Relaxed structures from a DFT study of an adlayer of C2H4 on Rh(100)

They can include metastable forms and reference structures, such as a clean host or a free molecule. Learned potentials proposed many of the starting structures, and made any amorphous part.

A slab (C2H4Rh80), relaxed in rev-vdW-DF2 with the first 48 atoms held:
86
Lattice="10.7803 0 0 0 10.7803 0 0 0 25" pbc="T T F"
Rh 0 0 6
Rh 2.695 0 6
Rh 5.39 0 6
Rh 8.085 0 6
Rh 0 2.695 6
Rh 2.695 2.695 6
Rh 5.39 2.695 6
Rh 8.085 2.695 6
Rh 0 5.39 6
Rh 2.695 5.39 6
Rh 5.39 5.39 6
Rh 8.085 5.39 6
Rh 0 8.085 6
Rh 2.695 8.085 6
Rh 5.39 8.085 6
Rh 8.085 8.085 6
Rh 1.347 1.347 7.906
Rh 4.043 1.347 7.906
Rh 6.738 1.347 7.906
Rh 9.433 1.347 7.906
Rh 1.347 4.043 7.906
Rh 4.043 4.043 7.906
Rh 6.738 4.043 7.906
Rh 9.433 4.043 7.906
Rh 1.347 6.738 7.906
Rh 4.043 6.738 7.906
Rh 6.738 6.738 7.906
Rh 9.433 6.738 7.906
Rh 1.347 9.433 7.906
Rh 4.043 9.433 7.906
Rh 6.738 9.433 7.906
Rh 9.433 9.433 7.906
Rh 0 0 9.811
Rh 2.695 0 9.811
Rh 5.39 0 9.811
Rh 8.085 0 9.811
Rh 0 2.695 9.811
Rh 2.695 2.695 9.811
Rh 5.39 2.695 9.811
Rh 8.085 2.695 9.811
Rh 0 5.39 9.811
Rh 2.695 5.39 9.811
Rh 5.39 5.39 9.811
Rh 8.085 5.39 9.811
Rh 0 8.085 9.811
Rh 2.695 8.085 9.811
Rh 5.39 8.085 9.811
Rh 8.085 8.085 9.811
Rh 1.346 1.347 11.73
Rh 4.043 1.348 11.735
Rh 6.737 1.348 11.735
Rh 9.434 1.348 11.73
Rh 1.349 4.041 11.73
Rh 4.046 4.044 11.744
Rh 6.734 4.044 11.744
Rh 9.431 4.041 11.731
Rh 1.345 6.738 11.729
Rh 4.038 6.738 11.739
Rh 6.743 6.738 11.739
Rh 9.435 6.738 11.729
Rh 1.349 9.434 11.731
Rh 4.046 9.431 11.744
Rh 6.734 9.431 11.744
Rh 9.431 9.434 11.731
Rh 2.693 0.004 13.556
Rh 5.39 0.007 13.56
Rh 8.087 0.004 13.556
Rh 0 2.698 13.556
Rh 2.693 2.691 13.556
Rh 5.39 2.688 13.56
Rh 8.087 2.691 13.556
Rh 0 5.39 13.554
Rh 2.68 5.385 13.55
Rh 5.391 5.414 13.613
Rh 8.101 5.385 13.55
Rh 0 8.085 13.554
Rh 2.679 8.091 13.55
Rh 5.39 8.062 13.613
Rh 8.101 8.091 13.55
Rh 0 10.778 13.556
C 5.398 6.01 15.658
C 5.382 7.465 15.658
H 4.487 5.513 16.022
H 6.322 5.533 16.015
H 4.458 7.942 16.015
H 6.293 7.962 16.023

A slab (C2H4Rh80), relaxed in rev-vdW-DF2 with the first 48 atoms held:
86
Lattice="10.7803 0 0 0 10.7803 0 0 0 25" pbc="T T F"
Rh 0 0 6
Rh 2.695 0 6
Rh 5.39 0 6
Rh 8.085 0 6
Rh 0 2.695 6
Rh 2.695 2.695 6
Rh 5.39 2.695 6
Rh 8.085 2.695 6
Rh 0 5.39 6
Rh 2.695 5.39 6
Rh 5.39 5.39 6
Rh 8.085 5.39 6
Rh 0 8.085 6
Rh 2.695 8.085 6
Rh 5.39 8.085 6
Rh 8.085 8.085 6
Rh 1.347 1.347 7.906
Rh 4.043 1.347 7.906
Rh 6.738 1.347 7.906
Rh 9.433 1.347 7.906
Rh 1.347 4.043 7.906
Rh 4.043 4.043 7.906
Rh 6.738 4.043 7.906
Rh 9.433 4.043 7.906
Rh 1.347 6.738 7.906
Rh 4.043 6.738 7.906
Rh 6.738 6.738 7.906
Rh 9.433 6.738 7.906
Rh 1.347 9.433 7.906
Rh 4.043 9.433 7.906
Rh 6.738 9.433 7.906
Rh 9.433 9.433 7.906
Rh 0 0 9.811
Rh 2.695 0 9.811
Rh 5.39 0 9.811
Rh 8.085 0 9.811
Rh 0 2.695 9.811
Rh 2.695 2.695 9.811
Rh 5.39 2.695 9.811
Rh 8.085 2.695 9.811
Rh 0 5.39 9.811
Rh 2.695 5.39 9.811
Rh 5.39 5.39 9.811
Rh 8.085 5.39 9.811
Rh 0 8.085 9.811
Rh 2.695 8.085 9.811
Rh 5.39 8.085 9.811
Rh 8.085 8.085 9.811
Rh 1.347 1.349 11.732
Rh 9.433 1.344 11.729
Rh 4.04 1.35 11.729
Rh 6.734 1.352 11.725
Rh 4.041 4.044 11.732
Rh 9.432 4.038 11.733
Rh 1.333 4.057 11.749
Rh 6.753 4.053 11.743
Rh 1.352 6.738 11.733
Rh 4.046 6.737 11.729
Rh 6.742 6.737 11.73
Rh 1.337 9.418 11.742
Rh 4.038 9.437 11.725
Rh 6.735 9.436 11.721
Rh 9.434 9.428 11.73
Rh 9.435 6.735 11.754
Rh 0 2.678 13.548
Rh 8.081 2.674 13.55
Rh 2.712 5.391 13.549
Rh 2.716 8.089 13.55
Rh 8.057 8.114 13.538
Rh 2.695 0.001 13.554
Rh 5.389 0.001 13.552
Rh 8.082 0.001 13.551
Rh 10.778 0.003 13.552
Rh 2.696 2.694 13.556
Rh 5.389 2.696 13.554
Rh 5.387 5.392 13.552
Rh 8.046 5.378 13.613
Rh 0.013 8.124 13.612
Rh 5.389 8.089 13.551
Rh 0.028 5.362 13.666
C 9.634 5.511 15.465
H 8.57 5.888 15.512
C 10.66 6.52 15.468
H 10.303 7.59 15.514
H 9.775 4.598 16.049
H 0.788 6.364 16.056

A slab (C2H4Rh80), relaxed in rev-vdW-DF2 with the first 48 atoms held:
86
Lattice="10.7803 0 0 0 10.7803 0 0 0 25" pbc="T T F"
Rh 0 0 6
Rh 2.695 0 6
Rh 5.39 0 6
Rh 8.085 0 6
Rh 0 2.695 6
Rh 2.695 2.695 6
Rh 5.39 2.695 6
Rh 8.085 2.695 6
Rh 0 5.39 6
Rh 2.695 5.39 6
Rh 5.39 5.39 6
Rh 8.085 5.39 6
Rh 0 8.085 6
Rh 2.695 8.085 6
Rh 5.39 8.085 6
Rh 8.085 8.085 6
Rh 1.347 1.347 7.906
Rh 4.043 1.347 7.906
Rh 6.738 1.347 7.906
Rh 9.433 1.347 7.906
Rh 1.347 4.043 7.906
Rh 4.043 4.043 7.906
Rh 6.738 4.043 7.906
Rh 9.433 4.043 7.906
Rh 1.347 6.738 7.906
Rh 4.043 6.738 7.906
Rh 6.738 6.738 7.906
Rh 9.433 6.738 7.906
Rh 1.347 9.433 7.906
Rh 4.043 9.433 7.906
Rh 6.738 9.433 7.906
Rh 9.433 9.433 7.906
Rh 0 0 9.811
Rh 2.695 0 9.811
Rh 5.39 0 9.811
Rh 8.085 0 9.811
Rh 0 2.695 9.811
Rh 2.695 2.695 9.811
Rh 5.39 2.695 9.811
Rh 8.085 2.695 9.811
Rh 0 5.39 9.811
Rh 2.695 5.39 9.811
Rh 5.39 5.39 9.811
Rh 8.085 5.39 9.811
Rh 0 8.085 9.811
Rh 2.695 8.085 9.811
Rh 5.39 8.085 9.811
Rh 8.085 8.085 9.811
Rh 1.333 1.333 11.749
Rh 4.041 1.346 11.732
Rh 6.753 1.337 11.743
Rh 9.432 1.352 11.734
Rh 1.346 4.041 11.732
Rh 4.04 4.04 11.729
Rh 6.734 4.038 11.725
Rh 9.433 4.046 11.729
Rh 4.038 6.734 11.725
Rh 6.734 6.735 11.721
Rh 9.433 6.742 11.73
Rh 1.337 6.753 11.743
Rh 1.352 9.432 11.734
Rh 4.046 9.433 11.729
Rh 6.742 9.433 11.73
Rh 9.435 9.435 11.754
Rh 2.711 0 13.549
Rh -0.001 2.712 13.548
Rh 8.081 2.716 13.55
Rh 2.716 8.081 13.55
Rh 8.057 8.057 13.538
Rh 8.046 0.013 13.613
Rh 2.696 2.696 13.556
Rh 5.389 2.695 13.554
Rh 2.695 5.389 13.554
Rh 5.389 5.389 13.552
Rh 8.082 5.389 13.551
Rh 10.778 5.386 13.552
Rh 0.013 8.046 13.613
Rh 5.389 8.082 13.551
Rh 5.387 10.778 13.552
Rh 0.028 0.028 13.665
H 10.29 8.574 15.511
C 10.657 9.64 15.465
H 8.572 10.289 15.511
C 9.638 10.658 15.465
H 9.785 0.788 16.051
H 0.786 9.788 16.053

A slab (C4H8Rh80), relaxed in rev-vdW-DF2 with the first 48 atoms held:
92
Lattice="10.7803 0 0 0 10.7803 0 0 0 25" pbc="T T F"
Rh 0 0 6
Rh 2.695 0 6
Rh 5.39 0 6
Rh 8.085 0 6
Rh 0 2.695 6
Rh 2.695 2.695 6
Rh 5.39 2.695 6
Rh 8.085 2.695 6
Rh 0 5.39 6
Rh 2.695 5.39 6
Rh 5.39 5.39 6
Rh 8.085 5.39 6
Rh 0 8.085 6
Rh 2.695 8.085 6
Rh 5.39 8.085 6
Rh 8.085 8.085 6
Rh 1.347 1.347 7.906
Rh 4.043 1.347 7.906
Rh 6.738 1.347 7.906
Rh 9.433 1.347 7.906
Rh 1.347 4.043 7.906
Rh 4.043 4.043 7.906
Rh 6.738 4.043 7.906
Rh 9.433 4.043 7.906
Rh 1.347 6.738 7.906
Rh 4.043 6.738 7.906
Rh 6.738 6.738 7.906
Rh 9.433 6.738 7.906
Rh 1.347 9.433 7.906
Rh 4.043 9.433 7.906
Rh 6.738 9.433 7.906
Rh 9.433 9.433 7.906
Rh 0 0 9.811
Rh 2.695 0 9.811
Rh 5.39 0 9.811
Rh 8.085 0 9.811
Rh 0 2.695 9.811
Rh 2.695 2.695 9.811
Rh 5.39 2.695 9.811
Rh 8.085 2.695 9.811
Rh 0 5.39 9.811
Rh 2.695 5.39 9.811
Rh 5.39 5.39 9.811
Rh 8.085 5.39 9.811
Rh 0 8.085 9.811
Rh 2.695 8.085 9.811
Rh 5.39 8.085 9.811
Rh 8.085 8.085 9.811
Rh 1.343 1.348 11.723
Rh 4.036 1.348 11.737
Rh 6.744 1.348 11.737
Rh 9.438 1.348 11.723
Rh 1.35 4.043 11.726
Rh 9.43 4.043 11.726
Rh 1.343 6.738 11.723
Rh 4.036 6.737 11.737
Rh 6.744 6.737 11.737
Rh 9.438 6.738 11.723
Rh 1.35 9.433 11.726
Rh 9.43 9.433 11.726
Rh 4.051 4.043 11.759
Rh 6.73 4.043 11.759
Rh 4.05 9.433 11.759
Rh 6.73 9.433 11.759
Rh 2.675 0 13.55
Rh 8.105 0 13.55
Rh 2.675 2.695 13.55
Rh 8.105 2.695 13.55
Rh 2.675 5.39 13.55
Rh 8.105 5.39 13.55
Rh 2.675 8.085 13.55
Rh 8.105 8.085 13.55
Rh 5.39 0.035 13.612
Rh 0 2.698 13.554
Rh 5.391 2.659 13.612
Rh 0 5.388 13.554
Rh 5.39 5.426 13.612
Rh 5.391 8.05 13.611
Rh 0 8.088 13.554
Rh 0 10.778 13.554
C 5.383 0.618 15.661
C 5.398 2.074 15.661
C 5.381 6.01 15.662
C 5.395 7.466 15.661
H 4.458 0.143 16.02
H 6.295 0.123 16.026
H 6.322 2.549 16.02
H 4.486 2.569 16.026
H 4.456 5.535 16.019
H 6.293 5.516 16.027
H 6.319 7.942 16.02
H 4.483 7.961 16.025

A slab (C4H8Rh80), relaxed in rev-vdW-DF2 with the first 48 atoms held:
92
Lattice="10.7803 0 0 0 10.7803 0 0 0 25" pbc="T T F"
Rh 0 0 6
Rh 2.695 0 6
Rh 5.39 0 6
Rh 8.085 0 6
Rh 0 2.695 6
Rh 2.695 2.695 6
Rh 5.39 2.695 6
Rh 8.085 2.695 6
Rh 0 5.39 6
Rh 2.695 5.39 6
Rh 5.39 5.39 6
Rh 8.085 5.39 6
Rh 0 8.085 6
Rh 2.695 8.085 6
Rh 5.39 8.085 6
Rh 8.085 8.085 6
Rh 1.347 1.347 7.906
Rh 4.043 1.347 7.906
Rh 6.738 1.347 7.906
Rh 9.433 1.347 7.906
Rh 1.347 4.043 7.906
Rh 4.043 4.043 7.906
Rh 6.738 4.043 7.906
Rh 9.433 4.043 7.906
Rh 1.347 6.738 7.906
Rh 4.043 6.738 7.906
Rh 6.738 6.738 7.906
Rh 9.433 6.738 7.906
Rh 1.347 9.433 7.906
Rh 4.043 9.433 7.906
Rh 6.738 9.433 7.906
Rh 9.433 9.433 7.906
Rh 0 0 9.811
Rh 2.695 0 9.811
Rh 5.39 0 9.811
Rh 8.085 0 9.811
Rh 0 2.695 9.811
Rh 2.695 2.695 9.811
Rh 5.39 2.695 9.811
Rh 8.085 2.695 9.811
Rh 0 5.39 9.811
Rh 2.695 5.39 9.811
Rh 5.39 5.39 9.811
Rh 8.085 5.39 9.811
Rh 0 8.085 9.811
Rh 2.695 8.085 9.811
Rh 5.39 8.085 9.811
Rh 8.085 8.085 9.811
Rh 4.04 1.343 11.722
Rh 9.428 1.348 11.749
Rh 1.339 1.352 11.721
Rh 6.733 1.35 11.732
Rh 4.046 4.043 11.726
Rh 9.43 4.038 11.727
Rh 1.367 4.056 11.73
Rh 1.356 6.742 11.721
Rh 4.047 6.738 11.749
Rh 6.743 6.74 11.732
Rh 9.435 6.733 11.722
Rh 1.328 9.446 11.73
Rh 4.046 9.428 11.727
Rh 9.43 9.433 11.726
Rh 6.733 4.043 11.756
Rh 6.742 9.433 11.756
Rh 2.696 0.003 13.545
Rh 5.371 0.004 13.543
Rh 0.028 2.724 13.535
Rh 2.693 2.676 13.544
Rh 5.369 2.681 13.543
Rh -0.001 5.393 13.545
Rh 8.105 5.394 13.543
Rh 0.002 8.066 13.544
Rh 2.668 8.114 13.535
Rh 8.107 8.071 13.543
Rh 8.075 2.734 13.611
Rh 2.658 5.379 13.608
Rh 5.401 8.124 13.611
Rh 0.037 10.77 13.608
Rh 5.421 5.364 13.663
Rh 8.054 10.754 13.663
C 9.232 0.12 15.459
H 10.295 0.498 15.506
C 8.205 1.131 15.465
H 8.563 2.2 15.514
C 4.246 5.51 15.46
H 3.183 5.888 15.507
C 5.272 6.521 15.466
H 4.913 7.591 15.514
H 4.386 4.597 16.043
H 9.092 9.987 16.043
H 7.296 0.974 16.052
H 6.181 6.365 16.052

A slab (C4H8Rh80), relaxed in rev-vdW-DF2 with the first 48 atoms held:
92
Lattice="10.7803 0 0 0 10.7803 0 0 0 25" pbc="T T F"
Rh 0 0 6
Rh 2.695 0 6
Rh 5.39 0 6
Rh 8.085 0 6
Rh 0 2.695 6
Rh 2.695 2.695 6
Rh 5.39 2.695 6
Rh 8.085 2.695 6
Rh 0 5.39 6
Rh 2.695 5.39 6
Rh 5.39 5.39 6
Rh 8.085 5.39 6
Rh 0 8.085 6
Rh 2.695 8.085 6
Rh 5.39 8.085 6
Rh 8.085 8.085 6
Rh 1.347 1.347 7.906
Rh 4.043 1.347 7.906
Rh 6.738 1.347 7.906
Rh 9.433 1.347 7.906
Rh 1.347 4.043 7.906
Rh 4.043 4.043 7.906
Rh 6.738 4.043 7.906
Rh 9.433 4.043 7.906
Rh 1.347 6.738 7.906
Rh 4.043 6.738 7.906
Rh 6.738 6.738 7.906
Rh 9.433 6.738 7.906
Rh 1.347 9.433 7.906
Rh 4.043 9.433 7.906
Rh 6.738 9.433 7.906
Rh 9.433 9.433 7.906
Rh 0 0 9.811
Rh 2.695 0 9.811
Rh 5.39 0 9.811
Rh 8.085 0 9.811
Rh 0 2.695 9.811
Rh 2.695 2.695 9.811
Rh 5.39 2.695 9.811
Rh 8.085 2.695 9.811
Rh 0 5.39 9.811
Rh 2.695 5.39 9.811
Rh 5.39 5.39 9.811
Rh 8.085 5.39 9.811
Rh 0 8.085 9.811
Rh 2.695 8.085 9.811
Rh 5.39 8.085 9.811
Rh 8.085 8.085 9.811
Rh 1.352 1.344 11.74
Rh 9.433 1.347 11.727
Rh 6.733 1.351 11.74
Rh 1.345 4.043 11.729
Rh 4.037 4.043 11.741
Rh 6.744 4.043 11.736
Rh 9.434 4.043 11.725
Rh 1.352 6.741 11.74
Rh 6.733 6.734 11.74
Rh 9.433 6.738 11.728
Rh 1.341 9.433 11.736
Rh 4.048 9.432 11.741
Rh 6.74 9.432 11.729
Rh 9.432 9.433 11.725
Rh 4.042 1.347 11.751
Rh 4.043 6.737 11.751
Rh 10.766 0.007 13.55
Rh 2.678 2.696 13.553
Rh 5.388 2.72 13.612
Rh 8.1 2.687 13.55
Rh 10.778 2.698 13.553
Rh 2.678 5.388 13.554
Rh 5.389 5.363 13.614
Rh 8.1 5.397 13.55
Rh 10.779 5.386 13.553
Rh 2.696 8.111 13.613
Rh 5.407 8.086 13.554
Rh 8.087 8.089 13.553
Rh 10.765 8.078 13.55
Rh 2.697 10.754 13.614
Rh 5.407 10.778 13.553
Rh 8.087 10.777 13.553
C 5.357 3.305 15.658
C 5.369 4.762 15.658
C 2.718 8.701 15.658
C 2.727 10.158 15.657
H 4.431 2.829 16.013
H 6.265 2.811 16.031
H 6.287 5.24 16.027
H 4.453 5.253 16.018
H 1.8 8.221 16.028
H 3.635 8.211 16.018
H 3.652 10.634 16.013
H 1.817 10.65 16.031

A slab (C4H8Rh80), relaxed in rev-vdW-DF2 with the first 48 atoms held:
92
Lattice="10.7803 0 0 0 10.7803 0 0 0 25" pbc="T T F"
Rh 0 0 6
Rh 2.695 0 6
Rh 5.39 0 6
Rh 8.085 0 6
Rh 0 2.695 6
Rh 2.695 2.695 6
Rh 5.39 2.695 6
Rh 8.085 2.695 6
Rh 0 5.39 6
Rh 2.695 5.39 6
Rh 5.39 5.39 6
Rh 8.085 5.39 6
Rh 0 8.085 6
Rh 2.695 8.085 6
Rh 5.39 8.085 6
Rh 8.085 8.085 6
Rh 1.347 1.347 7.906
Rh 4.043 1.347 7.906
Rh 6.738 1.347 7.906
Rh 9.433 1.347 7.906
Rh 1.347 4.043 7.906
Rh 4.043 4.043 7.906
Rh 6.738 4.043 7.906
Rh 9.433 4.043 7.906
Rh 1.347 6.738 7.906
Rh 4.043 6.738 7.906
Rh 6.738 6.738 7.906
Rh 9.433 6.738 7.906
Rh 1.347 9.433 7.906
Rh 4.043 9.433 7.906
Rh 6.738 9.433 7.906
Rh 9.433 9.433 7.906
Rh 0 0 9.811
Rh 2.695 0 9.811
Rh 5.39 0 9.811
Rh 8.085 0 9.811
Rh 0 2.695 9.811
Rh 2.695 2.695 9.811
Rh 5.39 2.695 9.811
Rh 8.085 2.695 9.811
Rh 0 5.39 9.811
Rh 2.695 5.39 9.811
Rh 5.39 5.39 9.811
Rh 8.085 5.39 9.811
Rh 0 8.085 9.811
Rh 2.695 8.085 9.811
Rh 5.39 8.085 9.811
Rh 8.085 8.085 9.811
Rh 1.35 1.345 11.732
Rh 9.428 1.343 11.741
Rh 1.345 4.043 11.725
Rh 4.036 4.04 11.737
Rh 6.742 4.045 11.735
Rh 9.437 4.039 11.726
Rh 1.348 6.737 11.725
Rh 4.043 6.737 11.738
Rh 6.735 6.733 11.737
Rh 9.433 6.74 11.724
Rh 1.345 9.434 11.73
Rh 4.043 9.436 11.742
Rh 6.737 9.427 11.738
Rh 9.433 9.437 11.739
Rh 4.051 1.347 11.76
Rh 6.734 1.353 11.75
Rh 8.104 2.705 13.547
Rh 2.68 5.397 13.549
Rh 8.102 5.396 13.546
Rh 5.383 8.075 13.549
Rh 8.096 8.071 13.545
Rh 0.007 0.002 13.559
Rh 0.003 2.696 13.553
Rh 2.676 2.692 13.551
Rh 5.388 2.738 13.612
Rh 5.389 5.372 13.607
Rh 10.778 5.391 13.553
Rh 0.004 8.081 13.555
Rh 2.688 8.087 13.553
Rh 2.685 10.775 13.56
Rh 5.412 10.757 13.617
Rh 8.063 10.773 13.615
C 5.388 3.373 15.652
C 5.386 4.829 15.659
C 6 10.567 15.655
C 7.449 10.719 15.655
H 5.625 9.575 15.947
H 7.838 0.895 16.034
H 4.47 2.891 16.019
H 6.307 2.895 16.021
H 4.468 5.314 16.021
H 6.302 5.316 16.022
H 8.03 9.855 16.008
H 5.413 0.605 16.092

A slab (C6H12Rh80), relaxed in rev-vdW-DF2 with the first 48 atoms held:
98
Lattice="10.7803 0 0 0 10.7803 0 0 0 25" pbc="T T F"
Rh 0 0 6
Rh 2.695 0 6
Rh 5.39 0 6
Rh 8.085 0 6
Rh 0 2.695 6
Rh 2.695 2.695 6
Rh 5.39 2.695 6
Rh 8.085 2.695 6
Rh 0 5.39 6
Rh 2.695 5.39 6
Rh 5.39 5.39 6
Rh 8.085 5.39 6
Rh 0 8.085 6
Rh 2.695 8.085 6
Rh 5.39 8.085 6
Rh 8.085 8.085 6
Rh 1.347 1.347 7.906
Rh 4.043 1.347 7.906
Rh 6.738 1.347 7.906
Rh 9.433 1.347 7.906
Rh 1.347 4.043 7.906
Rh 4.043 4.043 7.906
Rh 6.738 4.043 7.906
Rh 9.433 4.043 7.906
Rh 1.347 6.738 7.906
Rh 4.043 6.738 7.906
Rh 6.738 6.738 7.906
Rh 9.433 6.738 7.906
Rh 1.347 9.433 7.906
Rh 4.043 9.433 7.906
Rh 6.738 9.433 7.906
Rh 9.433 9.433 7.906
Rh 0 0 9.811
Rh 2.695 0 9.811
Rh 5.39 0 9.811
Rh 8.085 0 9.811
Rh 0 2.695 9.811
Rh 2.695 2.695 9.811
Rh 5.39 2.695 9.811
Rh 8.085 2.695 9.811
Rh 0 5.39 9.811
Rh 2.695 5.39 9.811
Rh 5.39 5.39 9.811
Rh 8.085 5.39 9.811
Rh 0 8.085 9.811
Rh 2.695 8.085 9.811
Rh 5.39 8.085 9.811
Rh 8.085 8.085 9.811
Rh 1.347 1.34 11.736
Rh 6.74 1.342 11.733
Rh 1.352 4.05 11.749
Rh 6.735 4.047 11.734
Rh 1.344 6.741 11.73
Rh 4.047 6.734 11.733
Rh 6.741 6.742 11.717
Rh 9.431 6.733 11.721
Rh 1.35 9.425 11.731
Rh 4.041 9.433 11.735
Rh 6.737 9.429 11.718
Rh 9.433 9.436 11.72
Rh 4.043 1.356 11.757
Rh 9.43 1.356 11.753
Rh 4.036 4.037 11.77
Rh 9.435 4.033 11.757
Rh 5.406 5.406 13.544
Rh 8.086 5.409 13.547
Rh 10.766 5.404 13.546
Rh 5.405 8.091 13.546
Rh 10.762 8.09 13.546
Rh 2.696 10.766 13.548
Rh 5.393 10.764 13.547
Rh 8.085 10.758 13.549
Rh 10.776 10.762 13.544
Rh 0.033 2.688 13.613
Rh 2.66 2.671 13.617
Rh 5.427 2.693 13.612
Rh 8.05 2.695 13.612
Rh 2.693 5.435 13.613
Rh 2.698 8.067 13.609
Rh 8.087 8.085 13.55
C 2.083 2.483 15.658
C 0.632 2.625 15.658
C 6.006 2.704 15.661
C 7.463 2.681 15.661
C 2.692 6.062 15.653
C 2.701 7.519 15.659
H 2.464 1.493 15.95
H 0.059 1.753 16.007
H 5.506 1.797 16.029
H 7.932 1.753 16.018
H 0.237 3.577 16.043
H 5.54 3.632 16.024
H 7.964 3.588 16.029
H 1.771 5.59 16.024
H 3.608 5.578 16.026
H 1.787 8.009 16.024
H 3.621 7.999 16.022
H 2.662 3.306 16.096

A slab (C6H12Rh80), relaxed in rev-vdW-DF2 with the first 48 atoms held:
98
Lattice="10.7803 0 0 0 10.7803 0 0 0 25" pbc="T T F"
Rh 0 0 6
Rh 2.695 0 6
Rh 5.39 0 6
Rh 8.085 0 6
Rh 0 2.695 6
Rh 2.695 2.695 6
Rh 5.39 2.695 6
Rh 8.085 2.695 6
Rh 0 5.39 6
Rh 2.695 5.39 6
Rh 5.39 5.39 6
Rh 8.085 5.39 6
Rh 0 8.085 6
Rh 2.695 8.085 6
Rh 5.39 8.085 6
Rh 8.085 8.085 6
Rh 1.347 1.347 7.906
Rh 4.043 1.347 7.906
Rh 6.738 1.347 7.906
Rh 9.433 1.347 7.906
Rh 1.347 4.043 7.906
Rh 4.043 4.043 7.906
Rh 6.738 4.043 7.906
Rh 9.433 4.043 7.906
Rh 1.347 6.738 7.906
Rh 4.043 6.738 7.906
Rh 6.738 6.738 7.906
Rh 9.433 6.738 7.906
Rh 1.347 9.433 7.906
Rh 4.043 9.433 7.906
Rh 6.738 9.433 7.906
Rh 9.433 9.433 7.906
Rh 0 0 9.811
Rh 2.695 0 9.811
Rh 5.39 0 9.811
Rh 8.085 0 9.811
Rh 0 2.695 9.811
Rh 2.695 2.695 9.811
Rh 5.39 2.695 9.811
Rh 8.085 2.695 9.811
Rh 0 5.39 9.811
Rh 2.695 5.39 9.811
Rh 5.39 5.39 9.811
Rh 8.085 5.39 9.811
Rh 0 8.085 9.811
Rh 2.695 8.085 9.811
Rh 5.39 8.085 9.811
Rh 8.085 8.085 9.811
Rh 1.353 1.345 11.739
Rh 9.43 1.345 11.736
Rh 6.73 1.356 11.748
Rh 1.345 4.044 11.724
Rh 4.035 4.039 11.739
Rh 6.742 4.045 11.733
Rh 9.434 4.04 11.72
Rh 1.353 6.739 11.734
Rh 4.039 6.74 11.745
Rh 6.731 6.731 11.733
Rh 9.434 6.738 11.719
Rh 1.34 9.434 11.735
Rh 6.74 9.428 11.733
Rh 9.43 9.437 11.732
Rh 4.048 1.342 11.772
Rh 4.048 9.437 11.75
Rh 10.771 0.009 13.549
Rh 8.104 2.704 13.546
Rh 8.101 5.398 13.546
Rh 5.399 8.073 13.546
Rh 8.095 8.07 13.541
Rh 10.766 8.072 13.544
Rh 0.001 2.702 13.551
Rh 2.674 2.701 13.555
Rh 5.387 2.741 13.614
Rh 2.678 5.39 13.551
Rh 5.386 5.373 13.607
Rh 10.775 5.387 13.551
Rh 2.686 8.108 13.614
Rh 2.672 10.755 13.619
Rh 5.434 10.762 13.618
Rh 8.069 10.774 13.608
C 5.364 3.382 15.654
C 5.351 4.84 15.659
C 2.626 8.708 15.656
C 2.488 10.161 15.656
C 6.069 10.603 15.653
C 7.523 10.717 15.658
H 7.937 0.88 16.042
H 4.448 2.896 16.018
H 6.286 2.915 16.031
H 4.426 5.315 16.015
H 6.26 5.334 16.034
H 1.754 8.138 16.007
H 3.577 8.313 16.043
H 5.673 9.624 15.96
H 8.08 9.835 16.007
H 1.501 10.545 15.95
H 5.516 0.665 16.09
H 3.313 10.735 16.099

A slab (C6H12Rh80), relaxed in rev-vdW-DF2 with the first 48 atoms held:
98
Lattice="10.7803 0 0 0 10.7803 0 0 0 25" pbc="T T F"
Rh 0 0 6
Rh 2.695 0 6
Rh 5.39 0 6
Rh 8.085 0 6
Rh 0 2.695 6
Rh 2.695 2.695 6
Rh 5.39 2.695 6
Rh 8.085 2.695 6
Rh 0 5.39 6
Rh 2.695 5.39 6
Rh 5.39 5.39 6
Rh 8.085 5.39 6
Rh 0 8.085 6
Rh 2.695 8.085 6
Rh 5.39 8.085 6
Rh 8.085 8.085 6
Rh 1.347 1.347 7.906
Rh 4.043 1.347 7.906
Rh 6.738 1.347 7.906
Rh 9.433 1.347 7.906
Rh 1.347 4.043 7.906
Rh 4.043 4.043 7.906
Rh 6.738 4.043 7.906
Rh 9.433 4.043 7.906
Rh 1.347 6.738 7.906
Rh 4.043 6.738 7.906
Rh 6.738 6.738 7.906
Rh 9.433 6.738 7.906
Rh 1.347 9.433 7.906
Rh 4.043 9.433 7.906
Rh 6.738 9.433 7.906
Rh 9.433 9.433 7.906
Rh 0 0 9.811
Rh 2.695 0 9.811
Rh 5.39 0 9.811
Rh 8.085 0 9.811
Rh 0 2.695 9.811
Rh 2.695 2.695 9.811
Rh 5.39 2.695 9.811
Rh 8.085 2.695 9.811
Rh 0 5.39 9.811
Rh 2.695 5.39 9.811
Rh 5.39 5.39 9.811
Rh 8.085 5.39 9.811
Rh 0 8.085 9.811
Rh 2.695 8.085 9.811
Rh 5.39 8.085 9.811
Rh 8.085 8.085 9.811
Rh 1.343 1.346 11.732
Rh 9.427 1.327 11.729
Rh 4.043 1.357 11.72
Rh 6.733 1.357 11.73
Rh 1.353 4.042 11.723
Rh 4.037 4.039 11.747
Rh 6.739 4.042 11.721
Rh 9.432 4.048 11.712
Rh 1.357 6.729 11.73
Rh 6.719 6.721 11.743
Rh 4.054 6.753 11.739
Rh 9.408 6.756 11.738
Rh 1.345 9.425 11.722
Rh 6.738 9.43 11.747
Rh 9.448 9.439 11.738
Rh 4.031 9.451 11.739
Rh 5.38 0.024 13.525
Rh 8.105 2.698 13.537
Rh 10.755 2.721 13.531
Rh 8.1 5.375 13.537
Rh 10.773 5.389 13.544
Rh 0.012 8.065 13.539
Rh 2.687 8.086 13.536
Rh 8.091 0.04 13.599
Rh 2.675 2.707 13.574
Rh 5.421 2.661 13.595
Rh 2.657 5.403 13.587
Rh 5.349 8.095 13.598
Rh 10.76 10.773 13.597
Rh 5.408 5.396 13.662
Rh 8.108 8.062 13.666
Rh 2.721 10.759 13.666
C 1.541 0.049 15.468
H 0.479 0.428 15.518
C 2.567 1.056 15.511
C 5.354 4.263 15.493
C 4.346 5.288 15.521
C 6.949 8.201 15.471
H 5.888 8.579 15.516
C 7.976 9.209 15.477
H 7.624 10.278 15.525
H 2.223 2.12 15.559
H 4.998 3.199 15.55
H 3.28 4.957 15.577
H 6.294 4.411 16.03
H 7.092 7.283 16.047
H 1.676 9.894 16.017
H 3.479 0.877 16.088
H 4.525 6.21 16.08
H 8.889 9.047 16.055
